Calculations on adsorbed CF$_3$COOH on clean TiN(100) (coverage 0.86 per nm², reacted: split into C2O2F3 (on Ti) and H (on N), 1 O-H bond opened) with rev-vdW-DF2 (remark: the same calculation in r2SCAN+rVV10 missed its lab check; other products may be lower) yield a reactive adsorption energy from the gas (negative if exothermic) of -1.80 eV.